Simulation summary

Crystal, Space group, Case, Method, Result
TaWSSe3, No. 156, "substitutional Sc on the W site (next to 6 Se), 1 in every 6 substituted", HSE06+D3(BJ), density of states within about 0.4 eV of the Fermi level 0.364 states/eV per atom
Zn2SiO4 phase II, -, "substitutional Ag on the Si site, 1 in every 8 substituted", HSE, substitution energy 13.22 eV
Ba2ZnAsBi, No. 11, -, GGA-PBEsol, volume 34.7 Å³/atom
ZrTi2N3, No. 164, "substitutional P on the N site (site 2 of 4), 1 in every 24 substituted", GGA-PBEsol, density of states within about 0.4 eV of the Fermi level 0.378 states/eV per atom
Sr2CdPAs, No. 36, -, SevenNet-0 (machine-learned potential), elastic Debye temperature 213.1 K
(110)-oriented RhPtGe surface, No. 216, 10.1-Å-thick slab, PET-OMat-S (machine-learned potential), surface energy 1.47 J/m2
NiHfAs2, Pnma, "(001) surface, 6.5 Å film", TASK, work function 4.72 eV
InSiTe3, No. 162, -, r²SCAN+rVV10, formation energy -0.29 eV/atom